Simulation summary

Formula	Symmetry	Theory	Remark	Formation energy [eV/atom]
TiSiO4	F-43m	PBEsol	-	-2.96
AlIrTi2	No. 123	MACE-MPA-0 (machine-learned potential)	doubtful: it relaxed to a cell whose proportions differ from the given one's by over 8%	-0.57